DFT results

Within r²SCAN, CuRuSr₂N in P4/mmm is found to have a L* value of 76, an a* value of 0.00, a CIELAB yellow-blue coordinate b* of -2 and a CIELAB chroma of 2. Within r²SCAN, Ga₃Co₃Ge in R3̄m is found to have a L* value of 74, an a* value of 1, a CIELAB yellow-blue coordinate b* of 17 and a CIELAB chroma of 17. Within r²SCAN, Zn₃AuSr₂Ge₄ in P4̄m2 is found to have a L* value of 74, an a* value of 1, a CIELAB yellow-blue coordinate b* of -5 and a CIELAB chroma of 5. Within r²SCAN, ZrNbB3 in Cmcm is found to have a L* value of 77, an a* value of 0.00, a CIELAB yellow-blue coordinate b* of 2 and a CIELAB chroma of 2. Ga₂Cu₂MgY in P3̄m1 was studied in r²SCAN, where its L* value equals 74, its a* value equals 5, its CIELAB yellow-blue coordinate b* equals 0.00 and its CIELAB chroma equals 5. Within r²SCAN+rVV10, SnSiP in Cmcm is found to have a L* value of 73, an a* value of 6, a CIELAB yellow-blue coordinate b* of -3 and a CIELAB chroma of 7. Within r²SCAN, In₆RhGe₂ in P6̄2m is found to have a L* value of 88, an a* value of 0.00, a CIELAB yellow-blue coordinate b* of -1 and a CIELAB chroma of 1. IrNiZrSc in F4̄3m was studied in r²SCAN, where its L* value equals 69, its a* value equals 5, its CIELAB yellow-blue coordinate b* equals 4 and its CIELAB chroma equals 6. Within r²SCAN, ZnRuY₂ in P4/mmm is found to have a L* value of 74, an a* value of -1, a CIELAB yellow-blue coordinate b* of 2 and a CIELAB chroma of 2. Sn₂Rh₂Mg₇ in Immm was studied in r²SCAN, where its L* value equals 79, its a* value equals 1, its CIELAB yellow-blue coordinate b* equals -1 and its CIELAB chroma equals 2. Within r²SCAN, AuNbTi₂C in P4/mmm is found to have a L* value of 79, an a* value of -3, a CIELAB yellow-blue coordinate b* of 3 and a CIELAB chroma of 4. Within r²SCAN, TiNb2Pd8 in C2/m is found to have a L* value of 80, an a* value of 1, a CIELAB yellow-blue coordinate b* of 0.00 and a CIELAB chroma of 1. Within r²SCAN, AlNb₃Ti₄ in P4/mmm is found to have a L* value of 81, an a* value of 2, a CIELAB yellow-blue coordinate b* of 9 and a CIELAB chroma of 9. Within r²SCAN, Ir₃Hf₂Y in P4/mmm is found to have a L* value of 75, an a* value of 4, a CIELAB yellow-blue coordinate b* of 8 and a CIELAB chroma of 9. Al₄AgPtY₂ in Amm2 was studied in r²SCAN, where its L* value equals 79, its a* value equals 1, its CIELAB yellow-blue coordinate b* equals 2 and its CIELAB chroma equals 2. Within r²SCAN, Zn₃Au₂Y in C2/m is found to have a L* value of 83, an a* value of 5, a CIELAB yellow-blue coordinate b* of 4 and a CIELAB chroma of 7.